DFT results

compound & symmetry & system & theory & result \\
\hline
GaCu4Mg3 & #139 & - & HSE06 hybrid DFT & lowest optical phonon at the zone centre (negative if imaginary) 59.22 cm⁻¹ \\
C16H10CdN4O2 & P-1 & - & r2SCAN+D3(BJ) & lowest optical phonon at the zone centre (negative if imaginary) 19.71 cm⁻¹; mean electronic relative permittivity 3.305; long-wavelength refractive index (mean over directions) 1.818 \\
CrTa2HfC3 & #160 & - & PET-OMat-S (machine-learned potential) & lowest optical phonon at the zone centre (negative if imaginary) 78.96 cm⁻¹ \\
YS2 & #12 & - & MACE-MPA-0 (machine-learned potential) & lowest optical phonon at the zone centre (negative if imaginary) 81.37 cm⁻¹ \\
In2Ir2Rh4BC & #139 & - & PET-OMat-S (machine-learned potential) & lowest optical phonon at the zone centre (negative if imaginary) 25.65 cm⁻¹ \\
Zr2NiAu & Pmc21 & - & MACE-MPA-0 (machine-learned potential) & lowest optical phonon at the zone centre (negative if imaginary) 65.00 cm⁻¹ \\
Tl3Al9N2 & #164 & - & SevenNet-l3i5 (machine-learned potential) & lowest optical phonon at the zone centre (negative if imaginary) -171.4 cm⁻¹ \\
CrAgLiO4 & #82 & - & DFT (PBEsol) & lowest optical phonon at the zone centre (negative if imaginary) 84.93 cm⁻¹; mean electronic relative permittivity 4.584; long-wavelength refractive index (mean over directions) 2.141 \\
SrCu2Ga2 & P4/nmm & - & HSE06 hybrid DFT & lowest optical phonon at the zone centre (negative if imaginary) 31.33 cm⁻¹ \\
MgTiPt6 & P4/mmm & - & PET-OMat-S (machine-learned potential) & lowest optical phonon at the zone centre (negative if imaginary) 85.06 cm⁻¹ \\
VTlBa2O6 & #148 & - & PET-OMAD-S (machine-learned potential) & lowest optical phonon at the zone centre (negative if imaginary) 32.32 cm⁻¹ \\
rorisite (CaFCl) & - & biaxially strained by +1.2% in the (001) plane & PET-OMAD-S (machine-learned potential) & lowest optical phonon at the zone centre (negative if imaginary) 130.6 cm⁻¹ \\
Ag8ZrHf & #12 & - & DFT (PBEsol) & lowest optical phonon at the zone centre (negative if imaginary) 57.33 cm⁻¹ \\
CsGeBiBr6 & #149 & - & HISS & lowest optical phonon at the zone centre (negative if imaginary) -53.88 cm⁻¹ \\
C6H8I4Hg2N2 & #2 & - & PET-MAD-S 1.6+D3(BJ) (machine-learned potential) & lowest optical phonon at the zone centre (negative if imaginary) 19.91 cm⁻¹ \\
C10H10Br4 & P21/c & at 6 GPa & rVV10 & lowest optical phonon at the zone centre (negative if imaginary) 42.89 cm⁻¹ \\